DFT results

crystal & space group & system & functional & remark & result \\
\hline
TaMoC2 & P-3m1 & neutral Ta vacancy, 36-atom cell & PBEsol & - & N(E) within ~0.4 eV of E$_F$ 0.527 states/eV per atom \\
Hg2InSe & C2/m & (010) surface, 10.2 Å film & vdW-DF2 & doubtful: it includes the strain energy of another functional's geometry & surface energy per unit area 0.39 J m⁻² \\
NbV$_2$Ga$_2$ & - & slab cut parallel to the (001) plane, thickness ≈ 10 Å, indexed as {110} in the underlying tetragonal cell & LDA & - & net magnetization 0.18 Bohr magnetons per atom \\
Ta2VO6 & P42/mnm & W substituting for Ta, 1 in 8 & PBEsol+DMFT & not the ground state & maximum long-time d-shell magnetic moment in the paramagnetic phase 2.897 μB; largest unscreened (instantaneous) d-shell local moment 3.011 μB \\
orthorhombic SnGe$_{11}$ & C222 & Sn$_{Ge}$ (q = 0) (site 5 of 5), cell size N$_{atoms}$ = 24 & LDA & - & N(E) within ~0.4 eV of E$_F$ 0.054 states/eV per atom \\
tetragonal Y$_2$NiAl$_8$ & P4/mmm & Al$_{i}$ (q = 0), cell size N$_{atoms}$ = 33 & r2SCAN & - & largest displacement of a host atom 1.258 Å \\
CaFeO2Cl & C2/m & (100) surface, 4.7 Å film & HSE06 & not the ground state; doubtful & computed bandgap 1.35 eV \\
Ca3SeC3 & P-6m2 & - & HSE06 & - & ΔH$_f$ -0.66 eV per atom \\